| Crystal | Case | Functional | Remark | Ionization potential [eV] |
|---|---|---|---|---|
| CdBi2SnS6 | sheet | optB88-vdW | doubtful | 6.67 |
| Bi5SbS9 | sheet | HSE06@PBE | - | 6.57 |